Computed values

We ran B2GP-PLYP-D3(BJ)//ωB97X-D3(BJ) on the gas-phase dissociative ionization e⁻ + CoCp(CO) → Co(CO)⁺ + Cp + 2 e⁻ (remark: not checked against measurements) and found that its 0 K thermochemical limit for the reaction is 10.73 eV.
When the gas-phase dissociative ionization e⁻ + TiMe2 → TiMe⁺ + CH3 + 2 e⁻ is calculated with ωB97M-V//ωB97X-D3(BJ) (remark: not checked against measurements), the 0 K thermochemical limit for the reaction is 8.98 eV.
We ran ωB97M-V//ωB97X-D3(BJ) on electron-impact ion-pair formation from gas-phase WOI2 giving WI2⁺ and O⁻ (remark: not checked against measurements) and found that its 0 K thermochemical limit for the reaction is 13.91 eV.
When the gas-phase dissociative ionization e⁻ + InMe(CF3) → InMe + CF3⁺ + 2 e⁻ is calculated with PBE0-D3(BJ)//ωB97X-D3(BJ) (remark: not checked against measurements), the 0 K thermochemical limit for the reaction is 10.22 eV.
When ion-pair dissociation of gaseous MoH into Mo⁺ and H⁻ by electron impact is calculated with ωB97M-V//ωB97X-D3(BJ) (remark: not checked against measurements), the 0 K thermochemical limit for the reaction is 8.52 eV.
When the gas-phase dissociative electron attachment e⁻ + Ru(CO)3(NCMe) → Ru(CO)2(NCMe)⁻ + CO (NCMe: acetonitrile) is calculated with B2GP-PLYP-D3(BJ)//ωB97X-D3(BJ) (remark: not checked against measurements), the 0 K thermochemical limit for the reaction is 0.80 eV.
When the gas-phase dissociative electron attachment e⁻ + Zr(SiH3)4 → Zr(SiH3)3⁻ + SiH3 is calculated with r2SCAN-D4//ωB97X-D3(BJ) (remark: not checked against measurements), the 0 K thermochemical limit for the reaction is 0.16 eV.
When the ionizing electron collision that splits a free OsCl molecule to give Cl + Os⁺ + 2e is calculated with PBE0-D3(BJ)//ωB97X-D3(BJ) (remark: not checked against measurements; includes a large, rough spin-orbit shift), the 0 K thermochemical limit for the reaction is 11.91 eV.
When dissociative electron attachment to gas-phase HNO yielding NH⁻ + O is calculated with r2SCAN-D4//ωB97X-D3(BJ) (remark: not checked against measurements), the 0 K thermochemical limit for the reaction is 4.62 eV.
When the gas-phase dissociative ionization e⁻ + SnOBr → SnBr + O⁺ + 2 e⁻ is calculated with B2GP-PLYP-D3(BJ)//ωB97X-D3(BJ) (remark: not checked against measurements), the 0 K thermochemical limit for the reaction is 16.92 eV.
When the reaction InClI(g) + e⁻ → InI⁺(g) + Cl(g) + 2e⁻ is calculated with B2GP-PLYP-D3(BJ)//ωB97X-D3(BJ) (remark: not checked against measurements), the 0 K thermochemical limit for the reaction is 10.67 eV.
We ran ωB97M-V//ωB97X-D3(BJ) on dissociative electron attachment to gas-phase ICl3 yielding ICl2⁻ + Cl (remark: not checked against measurements) and found that its 0 K thermochemical limit for the reaction is -2.90 eV.